First-principles data

| Formula | Symmetry | experiment | Functional | Formation energy from the elements [eV atom⁻¹] |
|---|---|---|---|---|
| C-type Y2O3 | - | formation enthalpy -1905.3 kJ/mol (298 K) | r2SCAN+U+rVV10 | -3.95 |
| ReIrGa2 | Fm-3m | - | r2SCAN | -0.01 |
| Rh5GeSi2 | Pbam, no. 55 | - | r2SCAN | -0.65 |
| Au4In3Sb | Pmm2 | - | r2SCAN | -0.19 |